Computed values

With r2SCAN, we obtain for trigonal Zr2AsO2 (P-3m1, No. 164) a magnetic moment of 0.00 Bohr magnetons per atom.

With r2SCAN, we obtain for tetragonal CsCdAs (P4/nmm, No. 129) an ε_∞ (r2SCAN) of 8.37.

With r2SCAN, we obtain for rhombohedral MgHfO3(11-20) (R3c, No. 161) a γ_surf of 1.81 J/m2.

Calculations on trigonal Hf2Zr7InC8Sb (P3m1, No. 156) with r2SCAN yield a magnetic moment of 0.00 Bohr magnetons per atom.